| crystal | system | method | remark | result |
|---|---|---|---|---|
| α-cristobalite SiO2(101) with 4.9 single silanols per nm² | reaction O-Hf(NEtMe)3* + N2H4 → O-Hf(NEtMe)2(NHNH2)* + HNEtMe (co-reactant's ligand exchange; following O-H* + Hf(NEtMe)4 → O-Hf(NEtMe)3* + HNEtMe; the grafted Hf is bonded to one O and one OH of the surface), 1.63 nm² cell | ωB97M-V//r2SCAN+rVV10 | not checked against measurements; other bonds change too | reaction energy from separated reactants to separated products -1.32 eV; reaction energy excluding product desorption (separated reactants to adsorbed products) -1.27 eV |
| InGaZnO$_{4}$ (amorphous, quench rate = 270 K/ps) | In atom (bonded to 5 O; 3.97 Å from the defect) at an O vacancy (charge 0; the missing O was bonded to 1 In, 1 Ga and 2 Zn; nearest metals Ga at 1.7 Å, In at 1.8 Å, Zn at 2.5 Å, Zn at 2.6 Å and Ga at 3.4 Å) | HSE06 on r2SCAN geometries | such values missed their lab check, which had only other elements; a learned potential made the glass | C_Q(¹¹⁵In) 202 MHz |
| clean Ru(0001) | reaction SiH3(NiPr2) → SiH2(NiPr2)* + H* (SiH3(NiPr2) = (diisopropylamino)silane) at a full inhibitor layer of (dimethylamino)trimethylsilane (bound by SiMe3(NMe2) → SiC5H14N* + ½ H2; 1.9 per nm²), in-plane cell area 1.57 nm², pressure of the gas 10 Pa | transition-state theory on optB88-vdW//r2SCAN+rVV10 | not checked against measurements; other bonds change too; the inhibitors move aside, over an unknown barrier; with estimated vibrations | log₁₀ of the net reaction rate per surface site (s⁻¹) at 150 °C, side reactions ignored 4.3; log₁₀ of the net reaction rate per surface site (s⁻¹) at 250 °C, side reactions ignored 4.3; log₁₀ of the net reaction rate per surface site (s⁻¹) at 350 °C, side reactions ignored 4.3 |
| amorphous HfO2 with 6.7 OH per nm² | reaction PH2(tBu) → PH(tBu)* + H* (PH2(tBu) = (tert-butyl)phosphine), 1.19 nm² cell | r2SCAN+rVV10 | this method missed its lab check on barriers; from a constrained structure, not a true saddle; one patch of a glass that a learned potential made | E$_{a}$ from the adsorbed state 1.95 eV; energy of the transition state with respect to the separated reactants 0.94 eV |